First-principles data

Crystal	Space group	Case	Theory	Remark	Result	experiment
Nb4W3Mo4	C2/m	-	HSE	-	computed band gap 0.0 eV	-
AcIrH6	#166	Ce_Ac, 1 out of 4	HSE	-	computed gap between filled and empty levels 3.654 eV; net spin moment of the cell 1 μB; largest spin moment on one atom 0.978 μB	-
(110)-oriented Pb3Sn2S3Se2 surface	#107	film 5.9 angstroms in thickness	HSE	-	surface energy 0.0 J/m²	-
K2Cd2STeSe	#8	-	DD-RSH-CAM	-	computed band gap 2.7 eV	-
Zr4RhGa	#97	-	HSE12	-	computed band gap 0.0 eV	-
B2 PdIn	-	-	SevenNet-l3i5 (machine-learned potential)	-	volume 18 Å³ per atom	-
W6PtNi	#123	Mn_Ni, 1 out of 4	r²SCAN	-	density of states within about 0.4 eV of the Fermi level 0.731 states/eV per atom; spin polarisation near the Fermi level -0.81 %; net spin moment of the cell 3.969 μB; largest spin moment on one atom 3.479 μB	-
NiSnSb	R-3m	(0001) surface, 7.0 Å film	r²SCAN+rVV10	-	density of states within about 0.2 eV of the Fermi level 0.646 states/eV per atom	-
Ag2TeI4	#87	-	PET-MAD-S 1.6 (machine-learned potential)	without LO-TO splitting	highest zone-center phonon 129 cm⁻¹	-
GaAl7As8	Amm2	neutral As-on-Al antisite (site 1 of 4), 64-atom cell, from the pure elements	PET-OMat-S (machine-learned potential)	-	formation energy 2.0 eV	-
VPt3S2Se6	-	Rh substituting for Pt (site 3 of 3) in a sheet, 16.7% Rh	HISS	-	electron affinity 5.5 eV	-
(100)-oriented TiV5 surface	#65	film 8.6 angstroms in thickness	HSE03	-	work function 4.9 eV	-
Pd2AuTe6	#162	-	HSE	doubtful: it includes the strain energy of another functional's geometry	formation energy -0.3 eV per atom	-
RbMgCl3	P63/mmc	neutral Mg vacancy, 40-atom cell	DD-r²SCANH	-	net spin moment of the cell 2 μB	-
Bi2Sb4Te9	P3m1	neutral Sb vacancy (site 4 of 4), 45-atom cell	HSE06+D3(BJ)	-	computed gap between filled and empty levels 0.000 eV	-
La2ZnN2	#139	O_N, 1 out of 10	DFT-LDA	doubtful: it includes the strain energy of another functional's geometry	substitution energy -2.8 eV	-
CsCl-type RuSi	#221	Na_Si, 1 out of 16	optB88-vdW	doubtful	density of states within about 0.4 eV of the Fermi level 0.241 states/eV per atom	-
(101)-oriented ZnSe surface	#136	film 10.4 angstroms in thickness	r²SCAN	-	surface energy 0.4 J/m²	ZnSe (F-43m): surface energy 0.6 J/m² ((110) face, fracture energy, fracture experiments)
(11-20)-oriented CsLiSnCl6 surface	#149	film 9.8 angstroms in thickness	HSE	-	computed smallest direct gap 2.912 eV	-
TiMnCrO6	#149	-	GGA-PBEsol	not the ground state	volume 9 Å³ per atom	-
ordered SrZn2In0.5Al1.5	#115	v_Zn (q = 0) (site 2 of 3), vs. pure elements, 30 atoms/cell	r²SCAN	doubtful	formation energy 1.5 eV	-
(100)-oriented HfSbTe surface	#71	film 7.7 angstroms in thickness	GGA-PBEsol	-	density of states within about 0.2 eV of the Fermi level 0.572 states/eV per atom	-
ZrGe2O6	#15	Bi_Zr, 1 out of 4	HLE17	-	net spin moment of the cell 1.004 μB; largest spin moment on one atom 0.199 μB	-
filled skutterudite LaRu4As12	-	Sn_As, 1 out of 24	GGA-PBEsol	-	substitution energy 1.0 eV	-